Relaxed structures from a DFT study of the solute Mn on the (111) surface of Rh (Fm-3m); unreconstructed, with the B step (close-packed, with a triangular microfacet), on the vicinal (332) surface with terraces 12.3 Å wide, one Mn per 8.0 Å of step

They can include metastable forms, forms that only their symmetry keeps from distorting, and reference structures, such as a clean host or a free molecule. Many lattices were held, and may come from another functional.

A slab (1 Mn and 80 Rh atoms, net moment 2.7 μB), relaxed in PBEsol with the first 39 atoms held:
81
Lattice="8.0059 0 0 0 12.5169 0 0 0 24.5" pbc="T T F"
Rh 1.334 7.965 5.52
Rh 4.003 7.965 5.52
Rh 6.672 7.965 5.52
Rh 0 10.241 5.922
Rh 2.669 10.241 5.922
Rh 5.337 10.241 5.922
Rh 1.334 0 6.325
Rh 4.003 0 6.325
Rh 6.672 0 6.325
Rh 0 2.276 6.727
Rh 2.669 2.276 6.727
Rh 5.337 2.276 6.727
Rh 1.334 4.552 7.129
Rh 4.003 4.552 7.129
Rh 6.672 4.552 7.129
Rh 0 6.827 7.532
Rh 2.669 6.827 7.532
Rh 5.337 6.827 7.532
Rh 1.334 9.103 7.934
Rh 4.003 9.103 7.934
Rh 6.672 9.103 7.934
Rh 0 11.379 8.336
Rh 2.669 11.379 8.336
Rh 5.337 11.379 8.336
Rh 1.334 1.138 8.738
Rh 4.003 1.138 8.738
Rh 6.672 1.138 8.738
Rh 0 3.414 9.141
Rh 2.669 3.414 9.141
Rh 5.337 3.414 9.141
Rh 1.334 5.69 9.543
Rh 4.003 5.69 9.543
Rh 6.672 5.69 9.543
Rh 0 7.965 9.945
Rh 2.669 7.965 9.945
Rh 5.337 7.965 9.945
Rh 1.334 10.241 10.348
Rh 4.003 10.241 10.348
Rh 6.672 10.241 10.348
Rh 2.674 -0.001 10.725
Rh 5.332 -0.001 10.725
Rh 0 12.51 10.735
Rh 1.335 2.269 11.145
Rh 4.003 2.272 11.148
Rh 6.671 2.269 11.145
Rh 2.667 4.528 11.548
Rh 5.339 4.528 11.548
Rh 0 4.531 11.556
Rh 1.334 6.791 11.956
Rh 4.003 6.791 11.959
Rh 6.671 6.791 11.956
Rh 0 9.091 12.354
Rh 2.666 9.087 12.35
Rh 5.34 9.087 12.35
Rh 4.003 11.369 12.745
Rh 1.32 11.35 12.762
Rh 6.686 11.35 12.762
Rh 0 1.104 13.125
Rh 2.673 1.108 13.124
Rh 5.333 1.108 13.124
Rh 1.335 3.399 13.538
Rh 4.003 3.413 13.537
Rh 6.671 3.399 13.538
Rh 0 5.729 14.012
Rh 2.668 5.713 14.008
Rh 5.338 5.713 14.008
Rh 1.335 7.978 14.328
Rh 4.003 7.971 14.333
Rh 6.671 7.978 14.328
Rh 2.661 10.23 14.712
Rh 5.345 10.23 14.712
Mn 0 10.228 14.772
Rh 1.326 0.008 15.108
Rh 6.68 0.008 15.108
Rh 4.003 12.513 15.108
Rh 0 2.241 15.501
Rh 2.667 2.246 15.503
Rh 5.339 2.246 15.503
Rh 4.003 4.448 15.864
Rh 1.333 4.46 15.857
Rh 6.673 4.46 15.857

A slab (1 Mn and 80 Rh atoms, net moment 1.9 μB), relaxed in PBEsol with the first 39 atoms held:
81
Lattice="8.0059 0 0 0 12.5169 0 0 0 24.5" pbc="T T F"
Rh 1.334 7.965 5.52
Rh 4.003 7.965 5.52
Rh 6.672 7.965 5.52
Rh 0 10.241 5.922
Rh 2.669 10.241 5.922
Rh 5.337 10.241 5.922
Rh 1.334 0 6.325
Rh 4.003 0 6.325
Rh 6.672 0 6.325
Rh 0 2.276 6.727
Rh 2.669 2.276 6.727
Rh 5.337 2.276 6.727
Rh 1.334 4.552 7.129
Rh 4.003 4.552 7.129
Rh 6.672 4.552 7.129
Rh 0 6.827 7.532
Rh 2.669 6.827 7.532
Rh 5.337 6.827 7.532
Rh 1.334 9.103 7.934
Rh 4.003 9.103 7.934
Rh 6.672 9.103 7.934
Rh 0 11.379 8.336
Rh 2.669 11.379 8.336
Rh 5.337 11.379 8.336
Rh 1.334 1.138 8.738
Rh 4.003 1.138 8.738
Rh 6.672 1.138 8.738
Rh 0 3.414 9.141
Rh 2.669 3.414 9.141
Rh 5.337 3.414 9.141
Rh 1.334 5.69 9.543
Rh 4.003 5.69 9.543
Rh 6.672 5.69 9.543
Rh 0 7.965 9.945
Rh 2.669 7.965 9.945
Rh 5.337 7.965 9.945
Rh 1.334 10.241 10.348
Rh 4.003 10.241 10.348
Rh 6.672 10.241 10.348
Rh 0 12.513 10.734
Rh 2.669 12.51 10.734
Rh 5.337 12.51 10.734
Rh 1.335 2.271 11.145
Rh 4.003 2.271 11.147
Rh 6.671 2.271 11.145
Rh 0 4.53 11.559
Rh 2.667 4.532 11.555
Rh 5.339 4.532 11.555
Rh 1.324 6.783 11.97
Rh 4.003 6.791 11.959
Rh 6.682 6.783 11.97
Rh 0 9.077 12.346
Rh 2.672 9.08 12.348
Rh 5.334 9.08 12.348
Rh 1.335 11.36 12.748
Rh 4.003 11.366 12.747
Rh 6.671 11.36 12.748
Rh 0 1.11 13.125
Rh 2.67 1.111 13.125
Rh 5.336 1.111 13.125
Rh 1.325 3.415 13.536
Rh 4.003 3.403 13.542
Rh 6.681 3.415 13.536
Mn 0 5.711 14.008
Rh 2.656 5.719 14.002
Rh 5.35 5.719 14.002
Rh 1.318 7.967 14.329
Rh 4.003 7.966 14.327
Rh 6.687 7.967 14.329
Rh 0 10.231 14.714
Rh 2.67 10.238 14.717
Rh 5.336 10.238 14.717
Rh 1.336 0.008 15.112
Rh 6.67 0.008 15.112
Rh 4.003 12.509 15.109
Rh 0 2.249 15.495
Rh 2.669 2.252 15.498
Rh 5.337 2.252 15.498
Rh 1.304 4.484 15.84
Rh 6.702 4.484 15.84
Rh 4.003 4.472 15.851

A slab (1 Mn and 80 Rh atoms, net moment 2.8 μB), relaxed in PBEsol with the first 39 atoms held:
81
Lattice="8.0059 0 0 0 12.5169 0 0 0 24.5" pbc="T T F"
Rh 1.334 7.965 5.52
Rh 4.003 7.965 5.52
Rh 6.672 7.965 5.52
Rh 0 10.241 5.922
Rh 2.669 10.241 5.922
Rh 5.337 10.241 5.922
Rh 1.334 0 6.325
Rh 4.003 0 6.325
Rh 6.672 0 6.325
Rh 0 2.276 6.727
Rh 2.669 2.276 6.727
Rh 5.337 2.276 6.727
Rh 1.334 4.552 7.129
Rh 4.003 4.552 7.129
Rh 6.672 4.552 7.129
Rh 0 6.827 7.532
Rh 2.669 6.827 7.532
Rh 5.337 6.827 7.532
Rh 1.334 9.103 7.934
Rh 4.003 9.103 7.934
Rh 6.672 9.103 7.934
Rh 0 11.379 8.336
Rh 2.669 11.379 8.336
Rh 5.337 11.379 8.336
Rh 1.334 1.138 8.738
Rh 4.003 1.138 8.738
Rh 6.672 1.138 8.738
Rh 0 3.414 9.141
Rh 2.669 3.414 9.141
Rh 5.337 3.414 9.141
Rh 1.334 5.69 9.543
Rh 4.003 5.69 9.543
Rh 6.672 5.69 9.543
Rh 0 7.965 9.945
Rh 2.669 7.965 9.945
Rh 5.337 7.965 9.945
Rh 1.334 10.241 10.348
Rh 4.003 10.241 10.348
Rh 6.672 10.241 10.348
Rh 2.671 12.508 10.735
Rh 5.337 12.511 10.734
Rh 8.003 12.508 10.735
Rh 1.334 2.26 11.126
Rh 4.001 2.27 11.148
Rh 6.674 2.27 11.148
Rh 0 4.528 11.554
Rh 2.669 4.528 11.554
Rh 5.337 4.533 11.556
Rh 1.334 6.79 11.961
Rh 4.006 6.795 11.95
Rh 6.668 6.795 11.95
Rh 0 9.081 12.347
Rh 2.669 9.081 12.347
Rh 5.337 9.081 12.35
Rh 4.002 11.36 12.742
Rh 6.673 11.36 12.742
Rh 1.334 11.367 12.753
Rh 0.003 1.115 13.128
Rh 2.666 1.115 13.128
Rh 5.337 1.109 13.125
Rh 1.334 3.408 13.545
Rh 3.997 3.404 13.545
Rh 6.678 3.404 13.545
Rh 0.01 5.706 14.016
Rh 2.659 5.706 14.016
Rh 5.337 5.727 14.006
Rh 1.334 7.969 14.329
Rh 4.004 7.972 14.333
Rh 6.67 7.972 14.333
Rh 0.001 10.23 14.714
Rh 2.668 10.23 14.714
Rh 5.337 10.251 14.716
Rh 1.334 0.012 15.115
Rh 4.006 12.505 15.111
Rh 6.668 12.505 15.111
Rh 5.337 2.238 15.503
Rh 0.002 2.252 15.503
Rh 2.667 2.252 15.503
Mn 1.334 4.484 15.876
Rh 4.01 4.453 15.857
Rh 6.664 4.453 15.857

A slab (1 Mn and 81 Rh atoms, net moment 3.5 μB), relaxed in PBEsol with the first 39 atoms held:
82
Lattice="8.0059 0 0 0 12.5169 0 0 0 24.5" pbc="T T F"
Rh 1.334 7.965 5.52
Rh 4.003 7.965 5.52
Rh 6.672 7.965 5.52
Rh 0 10.241 5.922
Rh 2.669 10.241 5.922
Rh 5.337 10.241 5.922
Rh 1.334 0 6.325
Rh 4.003 0 6.325
Rh 6.672 0 6.325
Rh 0 2.276 6.727
Rh 2.669 2.276 6.727
Rh 5.337 2.276 6.727
Rh 1.334 4.552 7.129
Rh 4.003 4.552 7.129
Rh 6.672 4.552 7.129
Rh 0 6.827 7.532
Rh 2.669 6.827 7.532
Rh 5.337 6.827 7.532
Rh 1.334 9.103 7.934
Rh 4.003 9.103 7.934
Rh 6.672 9.103 7.934
Rh 0 11.379 8.336
Rh 2.669 11.379 8.336
Rh 5.337 11.379 8.336
Rh 1.334 1.138 8.738
Rh 4.003 1.138 8.738
Rh 6.672 1.138 8.738
Rh 0 3.414 9.141
Rh 2.669 3.414 9.141
Rh 5.337 3.414 9.141
Rh 1.334 5.69 9.543
Rh 4.003 5.69 9.543
Rh 6.672 5.69 9.543
Rh 0 7.965 9.945
Rh 2.669 7.965 9.945
Rh 5.337 7.965 9.945
Rh 1.334 10.241 10.348
Rh 4.003 10.241 10.348
Rh 6.672 10.241 10.348
Rh 0 12.509 10.736
Rh 2.669 12.506 10.735
Rh 5.338 12.509 10.736
Rh 1.333 2.266 11.144
Rh 4.004 2.266 11.144
Rh 6.672 2.27 11.147
Rh 2.669 4.522 11.54
Rh 0 4.533 11.561
Rh 5.338 4.533 11.561
Rh 1.331 6.797 11.956
Rh 4.007 6.797 11.956
Rh 6.672 6.794 11.958
Rh 5.339 9.085 12.339
Rh 8.004 9.085 12.339
Rh 2.669 9.081 12.355
Rh 1.338 11.361 12.755
Rh 4 11.361 12.755
Rh 6.672 11.355 12.754
Rh 2.669 1.114 13.131
Rh 5.338 1.11 13.131
Rh 8.005 1.11 13.131
Rh 1.331 3.395 13.537
Rh 4.006 3.395 13.537
Rh 6.672 3.396 13.544
Rh 2.669 5.681 13.946
Rh 5.346 5.722 14.018
Rh 7.997 5.722 14.018
Rh 6.672 7.98 14.329
Rh 1.328 7.98 14.376
Rh 4.009 7.98 14.376
Rh 0.002 10.237 14.717
Rh 2.669 10.237 14.736
Rh 5.335 10.237 14.717
Rh 1.336 0.011 15.117
Rh 4.002 0.011 15.117
Rh 6.672 12.505 15.118
Rh 5.345 2.243 15.509
Rh 7.998 2.243 15.509
Rh 2.669 2.267 15.511
Rh 1.332 4.494 15.885
Rh 4.005 4.494 15.885
Rh 6.672 4.461 15.867
Mn 2.669 6.737 16.178

A slab (1 Mn and 81 Rh atoms, net moment 4 μB), relaxed in PBEsol with the first 39 atoms held:
82
Lattice="8.0059 0 0 0 12.5169 0 0 0 24.5" pbc="T T F"
Rh 1.334 7.965 5.52
Rh 4.003 7.965 5.52
Rh 6.672 7.965 5.52
Rh 0 10.241 5.922
Rh 2.669 10.241 5.922
Rh 5.337 10.241 5.922
Rh 1.334 0 6.325
Rh 4.003 0 6.325
Rh 6.672 0 6.325
Rh 0 2.276 6.727
Rh 2.669 2.276 6.727
Rh 5.337 2.276 6.727
Rh 1.334 4.552 7.129
Rh 4.003 4.552 7.129
Rh 6.672 4.552 7.129
Rh 0 6.827 7.532
Rh 2.669 6.827 7.532
Rh 5.337 6.827 7.532
Rh 1.334 9.103 7.934
Rh 4.003 9.103 7.934
Rh 6.672 9.103 7.934
Rh 0 11.379 8.336
Rh 2.669 11.379 8.336
Rh 5.337 11.379 8.336
Rh 1.334 1.138 8.738
Rh 4.003 1.138 8.738
Rh 6.672 1.138 8.738
Rh 0 3.414 9.141
Rh 2.669 3.414 9.141
Rh 5.337 3.414 9.141
Rh 1.334 5.69 9.543
Rh 4.003 5.69 9.543
Rh 6.672 5.69 9.543
Rh 0 7.965 9.945
Rh 2.669 7.965 9.945
Rh 5.337 7.965 9.945
Rh 1.334 10.241 10.348
Rh 4.003 10.241 10.348
Rh 6.672 10.241 10.348
Rh 5.337 0.001 10.725
Rh 2.671 12.512 10.735
Rh 8.004 12.512 10.735
Rh 1.334 2.269 11.147
Rh 4.007 2.275 11.143
Rh 6.667 2.275 11.143
Rh 0.001 4.529 11.554
Rh 2.668 4.529 11.554
Rh 5.337 4.529 11.552
Rh 1.334 6.795 11.968
Rh 4.003 6.789 11.959
Rh 6.671 6.789 11.959
Rh 0.005 9.082 12.343
Rh 2.664 9.082 12.343
Rh 5.337 9.084 12.345
Rh 4.004 11.366 12.746
Rh 6.671 11.366 12.746
Rh 1.334 11.36 12.758
Rh 2.67 1.106 13.124
Rh 5.337 1.103 13.139
Rh 8.004 1.106 13.124
Rh 1.334 3.396 13.537
Rh 4.003 3.397 13.539
Rh 6.671 3.397 13.539
Rh 2.67 5.712 14.011
Rh 5.337 5.713 14.007
Rh 8.005 5.712 14.011
Rh 1.334 7.968 14.341
Rh 4.002 7.956 14.327
Rh 6.673 7.956 14.327
Rh 2.727 10.201 14.731
Rh 5.337 10.232 14.718
Rh 7.948 10.201 14.731
Rh 4.001 0.001 15.126
Rh 6.674 0.001 15.126
Rh 1.334 0.053 15.143
Rh 2.676 2.253 15.506
Rh 5.337 2.252 15.507
Rh 7.998 2.253 15.506
Rh 1.334 4.463 15.859
Rh 4.004 4.463 15.863
Rh 6.671 4.463 15.863
Mn 1.334 10.668 16.686

A slab (1 Mn and 81 Rh atoms, net moment 4 μB), relaxed in PBEsol with the first 39 atoms held:
82
Lattice="8.0059 0 0 0 12.5169 0 0 0 24.5" pbc="T T F"
Rh 1.334 7.965 5.52
Rh 4.003 7.965 5.52
Rh 6.672 7.965 5.52
Rh 0 10.241 5.922
Rh 2.669 10.241 5.922
Rh 5.337 10.241 5.922
Rh 1.334 0 6.325
Rh 4.003 0 6.325
Rh 6.672 0 6.325
Rh 0 2.276 6.727
Rh 2.669 2.276 6.727
Rh 5.337 2.276 6.727
Rh 1.334 4.552 7.129
Rh 4.003 4.552 7.129
Rh 6.672 4.552 7.129
Rh 0 6.827 7.532
Rh 2.669 6.827 7.532
Rh 5.337 6.827 7.532
Rh 1.334 9.103 7.934
Rh 4.003 9.103 7.934
Rh 6.672 9.103 7.934
Rh 0 11.379 8.336
Rh 2.669 11.379 8.336
Rh 5.337 11.379 8.336
Rh 1.334 1.138 8.738
Rh 4.003 1.138 8.738
Rh 6.672 1.138 8.738
Rh 0 3.414 9.141
Rh 2.669 3.414 9.141
Rh 5.337 3.414 9.141
Rh 1.334 5.69 9.543
Rh 4.003 5.69 9.543
Rh 6.672 5.69 9.543
Rh 0 7.965 9.945
Rh 2.669 7.965 9.945
Rh 5.337 7.965 9.945
Rh 1.334 10.241 10.348
Rh 4.003 10.241 10.348
Rh 6.672 10.241 10.348
Rh 0 12.509 10.741
Rh 2.671 12.512 10.736
Rh 5.334 12.512 10.736
Rh 1.336 2.272 11.146
Rh 4.003 2.282 11.127
Rh 6.67 2.272 11.146
Rh 0 4.529 11.555
Rh 2.667 4.529 11.554
Rh 5.339 4.529 11.554
Rh 1.336 6.79 11.961
Rh 4.003 6.788 11.958
Rh 6.67 6.79 11.961
Rh 0 9.08 12.334
Rh 2.667 9.086 12.351
Rh 5.339 9.086 12.351
Rh 1.335 11.364 12.754
Rh 4.003 11.358 12.762
Rh 6.671 11.364 12.754
Rh 0 1.106 13.129
Rh 2.675 1.114 13.12
Rh 5.331 1.114 13.12
Rh 1.33 3.393 13.544
Rh 4.003 3.397 13.538
Rh 6.676 3.393 13.544
Rh 0 5.714 14.011
Rh 2.67 5.714 14.011
Rh 5.336 5.714 14.011
Rh 1.336 7.965 14.327
Rh 4.003 7.964 14.327
Rh 6.67 7.965 14.327
Rh 0 10.187 14.737
Rh 2.667 10.224 14.733
Rh 5.339 10.224 14.733
Rh 1.371 0.014 15.147
Rh 4.003 0.006 15.115
Rh 6.635 0.014 15.147
Rh 0 2.243 15.524
Rh 2.669 2.252 15.503
Rh 5.337 2.252 15.503
Rh 1.334 4.463 15.862
Rh 4.003 4.463 15.863
Rh 6.672 4.463 15.862
Mn 0 11.433 16.862
